| Crystal | Space group | Method | Mean atomic volume [Å^3/atom] |
|---|---|---|---|
| GeSe2 | P-3m1 | DFT (LDA) | 22 |
| Ba2TlAlO5 | Imma | MACE-MPA-0 (machine-learned potential) | 17 |